Computed values

a mean-field microkinetic model on r²SCAN+rVV10//rev-vdW-DF2 (worse than guessing on published processes) run on thermal ALD of Ni2Si on Ni-terminated δ-Ni2Si(100) (axes b < a < c) from Ni(iPr-dad)2, then Si3H8, doses: 10 Pa for 2 s then 100 Pa for 10 s, with 5 s purges, iPr-dad: 1,4-diisopropyl-1,4-diazabutadiene (remark: this model missed its lab check; growth from the precursor alone may be false; the model has no sink for the precursor's carbon, so any that stays limits growth; saturation is unsure, as dense layers rebuild the surface; no growth of Ni2Si, with solid C favoured; that may be false, as this functional puts deposition too far uphill) finished: net Ni growth per cycle (100 °C) = 0.00 atoms/nm², net Si growth per cycle (100 °C) = 0.00 atoms/nm², net Ni growth per cycle (200 °C) = 0.0053 atoms/nm², net Si growth per cycle (200 °C) = 0.011 atoms/nm²
RPBE run on NiSi (space group Pnma), MnP-type structure, axes b < a < c, in tension along [100], other stresses relaxed (remark: not checked against measurements; not well converged with the k-mesh, so an early peak may not be real) finished: engineering tensile strain at the peak stress = 2.8 %
r2SCAN run on Si dangling bond (backed by three O) with added NH2 near the interface of SiO2 on the polar faces of 4H-SiC, 4.6 Å into a-SiO2 from interface 1, SiO2/4H-SiC(0001) (Si face) (remark: one site in one model; the site was built around H, so may be tight; a lower structure may be missing; not checked against measurements) finished: passivation reaction energy (negative if exothermic) exchanging atoms with N2 molecules and H2 molecules (Fermi level at mid-gap of 4H-SiC) = -3.20 eV, passivation reaction energy (negative if exothermic) from NH3, releasing 1/2 H2 (Fermi level at mid-gap of 4H-SiC) = -2.21 eV
PBEsol (partly with r²SCAN force constants) + T-matrix and Boltzmann transport run on zinc-blende InAs (space group F-43m), Al on In's site, neutral, 1e20 defects/cm³ (remark: the same calculation in r2SCAN missed its lab check; the host's gap nearly or wholly closes in this functional) finished: mean phonon-defect scattering rate from the force-constant change alone (0.5 THz) = 0.013 ns⁻¹, mean phonon-defect scattering rate from the force-constant change alone (1 THz) = 0.61 ns⁻¹, mean phonon-defect scattering rate from the force-constant change alone (1.5 THz) = 17 ns⁻¹, mean phonon-defect scattering rate from the force-constant change alone (2 THz) = 23 ns⁻¹
r²SCAN molecular dynamics run on C (space group Fd-3m), recoiling C atom, bonded to 4 C, 184-atom cell at 0 K, kicked along [-1 0.19 0], 47° from pointing at a bonded neighbour, on a line that passes 0.7 Å from the C atom 3.5 Å ahead, one trajectory after a recoil of 35.7 eV finished: distance of the struck atom from its site (at 25.63 fs) = 2.51 Å, distance of the struck atom from its site (at 36.48 fs) = 2.91 Å, distance of the struck atom from its site (at 54.87 fs) = 3.00 Å, distance of the struck atom from its site (at 81.53 fs) = 2.40 Å, distance of the struck atom from its site (at 122.29 fs) = 2.49 Å
r²SCAN ΔSCF on r²SCAN+rVV10 geometries run on HfO2(001) (monoclinic, aminated, 3.8 bridging NH2 + 3.8 bridging OH per nm²), Hf atom (in Cl3Hf; bonded to 3 Cl, and to N and 2 O of the surface) of the adsorbed product of the step N-H* + HfCl4 → N-HfCl3* + HCl, θ = 0.95 nm⁻² (remark: its lab check passed, but had no case like this; the surface is metastable, as it has a lower form; the product may have lower forms; less sure for a transition metal in a compound) finished: core-level Hf 4f7/2 binding-energy shift (relative to the substrate's own line) = 0.16 eV, initial-state part of the Hf 4f7/2 shift (relative to the substrate's own line) = 0.06 eV, final-state (screening) part of the Hf 4f7/2 shift (relative to the substrate's own line) = 0.10 eV
r²SCAN ΔSCF on r²SCAN+rVV10 geometries run on Ru(0001) surface with a 1/4 ML p(2×2) oxygen adlayer in hcp hollow sites, C atom (bonded to 2 H, C and Ga; one of 3 alike) of intact adsorbed GaEt3, θ = 0.99 nm⁻² (remark: not checked against measurements; at best metastable, as a reacted form is lower) finished: core-level C 1s binding-energy shift (relative to C bonded to 2 H, C and Ga in gaseous GaEt3, after adding the adsorbate-free surface's work function) = -1.08 eV, initial-state part of the C 1s shift (relative to C bonded to 2 H, C and Ga in gaseous GaEt3, after adding the adsorbate-free surface's work function) = 0.72 eV, final-state (screening) part of the C 1s shift (relative to C bonded to 2 H, C and Ga in gaseous GaEt3, after adding the adsorbate-free surface's work function) = -1.80 eV
r²SCAN+rVV10 run on rock-salt Ga0.75Sc0.25N doped with 12.5 at.% B (cation basis), fully relaxed, single Ga30Sc12B6N48 SQS finished: volume per cation site = 20.03 Å³
r²SCAN+rVV10 run on Q³ α-cristobalite SiO2(101) surface (4.9 SiOH nm⁻²), band of the antisymmetric C-H stretch of CH2 bonded to two C (mixed with the antisymmetric C-H stretch of CH2 bonded to C and Si; one mode per cell) at the reacting site after the step O-H* + Si(nPr)Cl3 → O-Si(nPr)Cl2* + HCl, in-plane cell area of 1.6 nm² (remark: not checked against measurements; the product may have lower forms) finished: infrared intensity (per cell, field normal to the surface) = 1.5 km/mol
r²SCAN+rVV10 run on amorphous Al2O3 with 7.2 OH per nm², full inhibitor layer of phenol (bound by phenol + OH* → C6H5O* + H2O), 1.11 nm² cell, 3.6 molecules per nm² (remark: one patch of a glass that a learned potential made; the slab has a lower form) finished: mean length of the O-Al bonds to the surface = 1.83 Å, mean Bader charge of a molecule's largest adsorbed fragment = -0.85 e, change in the cell's dipole moment from the uninhibited surface (positive if its positive end points outward) = -0.23 e Å
r²SCAN+rVV10 run on h-BN (space group P63/mmc), P on N's site finished: distance from the P atom to its nearest neighbour, B (charge +1) = 1.82 Å, displacement of the P atom from the lattice site (charge +1) = 1.01 Å, distance from the P atom to its nearest neighbour, B (charge 0) = 1.81 Å, displacement of the P atom from the lattice site (charge 0) = 0.94 Å, distance from the P atom to its nearest neighbour, B (charge -1) = 1.82 Å, displacement of the P atom from the lattice site (charge -1) = 1.14 Å
HISS + one-dimensional multiphonon theory with HSE06 coupling run on zinc-blende GaAs, Pt_Ga, N↑ − N↓ equivalent to 1 μB at q = 0 and 0 μB at q = -1 (remark: the spin is unsure; a lower electronic state was found; from an extrapolated curve; other routes probably dominate; such values missed their lab check badly, and real capture can be far faster) finished: direct multiphonon capture cross-section at 300 K (hole capture at charge -1) = 3e-19 cm²
r²SCAN molecular dynamics run on bare Cu(111), one impact of a neutral 35 eV Ar atom, incident along the normal, aimed at a point 0.1 Å from the highest Cu atom, on a line that passes 0.10 Å from Cu at the top and 1.36 Å from Cu 2.1 Å below the top, slab at 0 K (remark: one trajectory, not a mean) finished: greatest depth of the Ar (below the host's highest atom, negative above it) = -1.14 Å, closest approach of the projectile to any Cu atom = 1.31 Å, greatest recoil energy of any of the slab's Cu atoms = 27.13 eV
optB88-vdW//rev-vdW-DF2 run on *NCH2CHN → *NCHCHN + *H on the Al/Ni-terminated NiAl(110) facet (remark: not checked against measurements) finished: reaction energy (each species adsorbed separately) = -0.06 eV
r²SCAN+rVV10 run on substrate-free Hf0.5Zr0.5O2 film with a thickness of 3 cation layers, cut parallel to the (111) plane of the polar Pca21 crystal, c as the polar axis, Hf layers alternating with Zr layers, 45 Å² surface cell with 1 H⁺ bound to the negative side and 1 OH⁻ to the positive side (remark: not checked against measurements) finished: polar displacement in the film's middle as a share of the bulk's (along the bulk's direction) = 108 %, polar displacement of the cations relative to the anions in the film's middle (in-plane magnitude) = 0.251 Å, polar displacement of the cations relative to the anions in the film's middle (toward the positive face) = 0.189 Å
r²SCAN-D4//ωB97X-D3(BJ) run on gas-phase dissociative ionization e⁻ + InMe2(NMe3) → InMe(NMe3) + CH3⁺ + 2 e⁻ (remark: not checked against measurements) finished: thermochemical threshold energy at 0 K = 11.39 eV
LAK on r²SCAN geometries run on a-InGaZnO (In:Ga:Zn = 2:1:1), Ga atom (bonded to 4 O; 3.94 Å from the defect) at an O vacancy holding one H (charge +1; as H on metal; the missing O was bonded to 3 In and 1 Ga; nearest metals In at 2.0 Å, Ga at 2.0 Å, In at 2.7 Å, In at 3.3 Å and Ga at 3.6 Å) (remark: such values missed their lab check; a learned potential made the glass) finished: quadrupole coupling C_Q of ⁷¹Ga = 12.8 MHz
scalar-relativistic r²SCAN run on an isolated pair of neutral Se and La atoms, lowest electronic state found finished: highest occupied orbital energy (0.3 Å apart) = -3.04 eV, highest occupied orbital energy (0.35 Å apart) = -2.38 eV, highest occupied orbital energy (0.4 Å apart) = -2.26 eV, highest occupied orbital energy (0.45 Å apart) = -2.42 eV, highest occupied orbital energy (0.5 Å apart) = -3.96 eV, highest occupied orbital energy (0.6 Å apart) = -3.23 eV
r2SCAN run on cassiterite (SnO2), Hf_Sn, electrically neutral finished: displacement of Hf from the lattice site = 0.00 Å
r²SCAN+rVV10 run on As substituting for Se in free-standing monolayer 1T-ZrSe2 (remark: a shallow level, mostly set by the cell's size; depends on the cell's size; one charge is never the lowest in HSE06 (negative U); such values missed their lab check) finished: transition level above valence band (0/-1) = 0.19 eV, transition level below conduction band (0/-1) = 0.65 eV, transition level relative to the vacuum level (0/-1) = -5.80 eV
optB88-vdW//rev-vdW-DF2 run on dissociation of adsorbed SiF into adsorbed F and Si on Rh(111) (remark: not checked against measurements) finished: reaction energy (each species adsorbed separately) = 1.76 eV
r2SCAN run on C54 TiSi2(001) / 3 atomic planes of N-terminated rock-salt TiN(111) / bcc Mo(110) junction, bottom to top, 7:18:20 surface-cell matching, strain up to 3.1%, close-packed rows rotated by 15° then 0° from one crystal to the next, a < b < c (remark: an idealized interface) finished: net Bader charge per area of the lower TiSi2 = 11.2 e/nm², net Bader charge per area of the TiN = -21.0 e/nm², net Bader charge per area of the upper Mo = 9.8 e/nm²
ωB97X-D3(BJ) run on gaseous BCl3(PH3)⁺, doublet, in loosely held pieces, cation of: trichloro(phosphine)boron (remark: DFT may falsely share the charge between the ion's pieces) finished: zero-point energy = 0.934 eV, lowest harmonic wavenumber = 36 cm-1, highest harmonic wavenumber = 2585 cm-1
r2SCAN run on H interstitial in amorphous In-Zn-O (In:Zn = 1:3), charge state -1, H forms a hydroxyl on an O with two Zn neighbours (1.94, 2.07 Å) and one In (2.38 Å), nearest other O 2.82 Å from H (remark: a learned potential made the glass; this method's wavenumbers just missed their lab check) finished: harmonic O-H stretch wavenumber = 3504 cm-1, O-H bond length = 0.973 Å, Bader charge of H = 0.53 e